Simulation summary

When LaScPd2Bi2 (space group R3m) (temperature: 300, bands: hse06, doping: 20) is calculated with Boltzmann transport at a constant relaxation time (r2SCAN's bands fitted to HSE06's, with spin-orbit coupling), the Seebeck coefficient at 300 K and an electron concentration of 10²⁰ cm⁻³ in the constant relaxation time approximation is -206 μV/K, the electron conductivity effective mass m*_c (n = 10²⁰ cm⁻³, T = 300 K) is 0.60 m0, the complexity factor (n-type, 10²⁰ carriers/cm³, 300 K) is 6.9, the n-type PF_max (300 K, τ = 10 fs) is 21.6 μW/(cm K²), the (S²σ)_max for electron doping along the highest-PF axis (CRTA, τ = 10 fs, T = 300 K) is 22.0 μW/(cm K²) and the thermoelectric power factor (PF) anisotropy ratio, best/worst axis, with electron doping optimized for the best axis (T = 300 K) is 1.0.